DFT results

| Crystal | Space group | System | measured | Method | Remark | Result |
|---|---|---|---|---|---|---|
| Mg3Rh3Bi | R-3m | neutral Bi-on-Mg antisite, 28-atom cell | - | OFR2 | - | density of states within about 0.4 eV of the Fermi energy 0.498 states/eV per atom |
| SrTaNO<sub>2</sub> | P4mm, No. 99 | neutral Ta monovacancy (VTa), pure-element reservoirs, 30-atom supercell | - | r2SCAN meta-GGA | doubtful: it includes the strain energy of another functional's geometry | ΔE<sub>f</sub> 13.47 eV |
| BaTiPt | P4/nmm, No. 129 | - | - | DFT (PBEsol) | without LO-TO splitting | highest optical phonon frequency at Γ 264 cm-1 |
| Zr<sub>3</sub>NbC<sub>4</sub> | Cmmm, No. 65 | Mn dopant on a Zr site (MnZr) (site 1 of 2), 1 of 12 replaced | - | r2SCAN meta-GGA | - | density of states within about 0.4 eV of the Fermi energy 0.255 states/eV per atom; spin polarization near the Fermi level 16.37 %; total spin moment per cell 3.442 μ_B; maximum local spin moment 3.454 μ_B |
| BaPt<sub>2</sub> | Fd-3m, No. 227 | - | - | HSE06 hybrid DFT | - | density of states within about 0.4 eV of the Fermi energy 0.332 states/eV per atom |
| TiPtSe<sub>4</sub> | C2/m, No. 12 | 2D sheet, 2-layer stack | - | r²SCAN+D3(BJ) | - | cleaving energy 0.47 J/m² |
| Ir<sub>2</sub>Sn<sub>3</sub> | C2/c, No. 15 | - | - | HSEsol | - | density of states within about 0.2 eV of the Fermi energy 0.265 states/eV per atom |
| Sr<sub>4</sub>Pd<sub>8</sub>BiSb<sub>3</sub> | Fmm2, No. 42 | - | - | r²SCAN+SOC | - | density of states within about 0.4 eV of the Fermi energy 0.419 states/eV per atom |
| Ba2LaRuO6 | #148 | F dopant on an O site (F_O), 1/18 substitution | - | optB88-vdW | not the ground state; doubtful: it includes the strain energy of another functional's geometry | energy of substitution -1.39 eV |
| Ti2TaMo6 | C2/m | (001) surface, 8.2 Å film | - | DFT (PBEsol) | - | specific surface energy 3.09 J/m² |
| La<sub>5</sub>Ru<sub>3</sub>Ga<sub>2</sub> | I2<sub>1</sub>3, No. 199 | Pb dopant on a Ga site (PbGa), 1 of 8 replaced | - | optB88-vdW | doubtful: it includes the strain energy of another functional's geometry | energy of substitution 0.65 eV |
| Fe | P6/mmm | - | Fe (γ, Fm-3m): ordered moment 0.7 μB (for Fe, neutron diffraction) | HSE06 hybrid DFT | - | density of states within about 0.4 eV of the Fermi energy 0.406 states/eV per atom; spin polarization near the Fermi level -45.42 %; maximum local spin moment 3.282 μ_B |
| NbTi<sub>5</sub>C<sub>6</sub> | P-3m1, No. 164 | neutral C monovacancy (VC) (site 2 of 3), pure-element reservoirs, 48-atom supercell | - | r2SCAN meta-GGA | - | ΔE<sub>f</sub> 1.20 eV |
| A15 V<sub>3</sub>Pd | Pm-3n, No. 223 | Mn dopant on a Pd site (Mn<sub>Pd</sub>), 1 of 8 replaced | - | r2SCAN meta-GGA | - | density of states within about 0.4 eV of the Fermi energy 1.143 states/eV per atom |
| InAlBi2 | I-42d | Zn substituting for In, 1 in 8 | - | DFT (PBEsol) | - | energy of substitution 0.35 eV |
| Fe<sub>3</sub>Al<sub>2</sub>(1 0 0) surface | Fdd2, No. 43 | 4.3 Å slab | - | r2SCAN meta-GGA | doubtful: the cell's symmetry or starting geometry may have kept it from a lower structure | work function Φ 4.53 eV |
| RhPt<sub>2</sub>Al<sub>3</sub>(1 1 0) surface | P4/mmm, No. 123 | 10.3 Å slab | - | r²SCAN+SOC | - | work function Φ 4.95 eV |
| ZrPdAg | P6<sub>3</sub>/mmc, No. 194 | - | - | r²SCAN+D3(BJ)+SOC | doubtful: it includes the strain energy of another functional's geometry | formation energy per atom -0.42 eV atom⁻¹ |
| Tl2HfSe3 | P21/m | (010) surface, 7.9 Å film | - | DFT-LDA | - | IP 5.53 eV |
| ordered Sc<sub>3</sub>AsTe<sub>1.5</sub>Se<sub>0.5</sub> | C2/m, No. 12 | neutral Sc monovacancy (VSc) (next to 2 As, 1 Se and 3 Te), 36-atom simulation cell | - | r2SCAN meta-GGA | - | density of states within about 0.4 eV of the Fermi energy 0.450 states/eV per atom |
| CuCdAlTe<sub>3</sub> | Cm, No. 8 | - | - | HSE06 hybrid DFT | - | calculated bandgap energy 1.46 eV |
| RuPtNi<sub>3</sub>Al<sub>5</sub> | P4mm, No. 99 | - | - | PET-OMat-S (machine-learned potential) | - | bulk modulus B 169 GPa |
| BaY<sub>2</sub>Ag<sub>3</sub> | P4/mmm, No. 123 | - | - | DFT (PBEsol) | - | density of states within about 0.2 eV of the Fermi energy 0.711 states/eV per atom |
| CdAs<sub>2</sub> (cadmium diarsenide) | P4<sub>1</sub>2<sub>1</sub>2, No. 92 | (0 0 1) surface plane, 15.5 Å slab | - | HSE06 hybrid DFT | - | IP 4.93 eV |
| Ru<sub>2</sub>AuAl<sub>3</sub> | P4/mmm, No. 123 | - | - | DFT (PBEsol) | - | bulk modulus B 191 GPa |
| Sc5Hf3N8 | R-3m | Cl substituting for N (next to 2 Hf and 4 Sc), 1 in 16 | - | vdW-DF3-opt1 | doubtful: it includes the strain energy of another functional's geometry | energy of substitution 3.74 eV |
| BaLaMn<sub>2</sub>S<sub>5</sub> | P4/mmm, No. 123 | neutral La monovacancy (VLa), pure-element reservoirs, 36-atom supercell | - | r2SCAN meta-GGA | not the ground state | ΔE<sub>f</sub> 8.50 eV |
| Zr<sub>2</sub>TiPtSi<sub>4</sub> | Pm, No. 6 | neutral Zr on the Ti site (ZrTi), 32-atom simulation cell | - | DFT (PBEsol) | - | density of states within about 0.4 eV of the Fermi energy 0.502 states/eV per atom |
| CaMgS<sub>2</sub>O<sub>8</sub> | P-3m1, No. 164 | - | - | PBEsol+D3 | - | formation energy per atom -2.18 eV atom⁻¹ |
| ScFe12 | I4/mmm | Ru substituting for Fe (site 3 of 3), 1 in 24 | - | r2SCAN meta-GGA | doubtful: it includes the strain energy of another functional's geometry | energy of substitution -0.18 eV |
| Ti<sub>2</sub>Au<sub>2</sub>C(10-11) surface | R-3m, No. 166 | 5.2 Å slab | - | r²SCAN+SOC | - | work function Φ 3.89 eV |
| WCo<sub>2</sub>Pt | I-4m2, No. 119 | - | - | SevenNet-l3i5 (machine-learned potential) | - | elastic constant C<sub>44</sub> 93.48 GPa; Poisson's ratio ν<sub>H</sub> in the Hill approximation 0.419; longitudinal wave speed c<sub>L</sub> in a polycrystal 4.618 km s⁻¹; aggregate shear-wave velocity V<sub>S</sub> 1.725 km s⁻¹; Debye temperature from elastic wave velocities 247.6 K |